| compound | case | functional | remark | result |
|---|---|---|---|---|
| tetragonal (P42/nmc) Hf0.5Zr0.5O2 with Si on 6.25% of the cation sites | clamped to the polar phase's (111) plane at +3% biaxial strain, in its own lowest orientation, one quasi-random Hf15Zr15Si2O64 cell | r²SCAN+rVV10 | this method missed its lab check; the tetragonal cell is distorted, and is tetragonal only on average | mean static permittivity (at fixed strain) 28.1; static permittivity normal to the film (at fixed strain, with its fourfold axis at about 55° to the film's normal) 22.4; lowest principal static permittivity (at fixed strain) 20.3; middle principal static permittivity (at fixed strain) 25.9; highest principal static permittivity (at fixed strain) 38.1 |
| polar orthorhombic (Pca21) Hf0.5Zr0.5O2 with Ti on 12.5% of the cation sites | (111) film, 0% biaxial strain, one Hf14Zr14Ti4O64 SQS | DFT-LDA | not checked against measurements | mean static permittivity (at fixed strain) 26.3; static permittivity normal to the film (at fixed strain) 26.1; mean optical permittivity 5.63; static permittivity along the long axis a (at fixed strain) 23.1; static permittivity along b (at fixed strain) 29.1; static permittivity along the polar axis c (at fixed strain) 26.8 |
| SrTiO3 (perovskite, 8 f.u.) with 1 Sc-for-Ti and 1 Ta-for-Ti substitutions | stress-free P1 cell, most stable ordering found, pseudocubic frame with a ≤ b ≤ c, single-domain state at 0 K, strain held fixed | DFT (PBEsol) | the same calculation in r2SCAN+rVV10 missed its lab check; a very soft mode makes the permittivity uncertain along one axis; functionals give different space groups; the cell is polar, so this may be a frozen ferroelectric's response; omits the quantum motion that keeps real SrTiO3 non-polar | mean static permittivity 160; static permittivity along a 224; static permittivity along b 190; static permittivity along c 67.3 |
| perovskite SrTiO3 with 1 Hf for Ti in 4 formula units | (001) film clamped to the lattice of SrRuO3, space group P1, pseudocubic axes a ≤ b, single domain at 0 K and fixed strain | DFT-LDA | the same calculation in r2SCAN+rVV10 missed its lab check; functionals give different space groups; for one orientation of the dopants; the cell is polar, so this may be a frozen ferroelectric's response; omits the quantum motion that keeps real SrTiO3 non-polar | mean static permittivity 150; static permittivity normal to the film 48.3; static permittivity along a 200; static permittivity along b 201; static permittivity along c 48.3 |
| rutile TiO2 with 1 Ti replaced by Al and 1 O by F in a supercell of 8 formula units | SnO2-clamped (110) epitaxial film, most stable arrangement identified, space group P1, ideal rutile axis convention with a ≤ b, fixed-strain monodomain values at 0 K | DFT-LDA | the same calculation in r2SCAN+rVV10 missed its lab check; the cell is polar, so this may be a frozen ferroelectric's response; undoped rutile TiO2 comes out much too soft | mean static permittivity 51.2; static permittivity normal to the film 37.1; static permittivity along a 58.5; static permittivity along b 52.8; static permittivity along c 42.3 |
| tetragonal (P42/nmc) ZrO2 with Sr on 3.12% of the cation sites and compensating vacancies on 1.56% of the O sites | clamped to the polar phase's (111) plane at +2% biaxial strain, in its own lowest orientation, one quasi-random Zr31SrO63 cell | DFT-LDA | the same calculation in r2SCAN+rVV10 missed its lab check; the tetragonal cell is distorted, and is tetragonal only on average | mean static permittivity (at fixed strain) 30.8; static permittivity normal to the film (at fixed strain, with its fourfold axis at about 55° to the film's normal) 26.6; lowest principal static permittivity (at fixed strain) 22.7; middle principal static permittivity (at fixed strain) 31.1; highest principal static permittivity (at fixed strain) 38.4 |
| lanthanum–silicon co-doped tetragonal ZrO2 (P42/nmc), on 6.25% and 3.12% of cation sites respectively, with 1.56% of O sites vacant as compensation | fully relaxed, single Zr29La2SiO63 SQS | DFT (PBEsol) | the same calculation in r2SCAN+rVV10 missed its lab check | mean static permittivity (at fixed strain) 37.7; lowest principal static permittivity (at fixed strain) 23.4; middle principal static permittivity (at fixed strain) 44.6; highest principal static permittivity (at fixed strain) 45.1 |
| perovskite (SrTiO3)_8 containing 6 Sr-site La and 6 Ti-site Al | one quasi-random cell, stress-free, space group Ama2, pseudocubic axes a ≤ b ≤ c, single domain at 0 K and fixed strain | r²SCAN+rVV10 with PBEsol's Born charges and ε∞ | this method missed its lab check; omits the quantum motion that keeps real SrTiO3 non-polar | mean static permittivity 30.4; static permittivity along a 34.4; static permittivity along b 28.5; static permittivity along c 28.5 |